Within r2SCAN meta-GGA, Sc3RuZn2(001) surface (P4/mmm, tetragonal) (top layer Zn, then Sc and Zn) is found to have an E_vac − EF of 4.15 eV.
Ag as a dilute alloying solute in CuAu-I-type MnIr was studied in r2SCAN meta-GGA (remark: it replaces Ir; with a chemical potential of -0.66 eV for the replaced atom), where its dissolution energy from the elemental solute equals 0.71 eV.